* Be₂GeP₄Si (No. 82): DFT-LDA theoretical E_gap 0.77 eV
* ordered Zr₀.₂₅Ti₀.₇₅S₂ (No. 166), at 1.5 GPa: r²SCAN theoretical E_gap 0.00 eV
* lead mercury tin selenide (Pb₂HgSn₃Se₆) (No. 12), -3% uniaxial strain along [010]: ωB97X theoretical E_gap 4.20 eV
* ordered HgSe₀.₇₅S₀.₂₅ (No. 38), at 1 GPa: r²SCAN theoretical E_gap 0.00 eV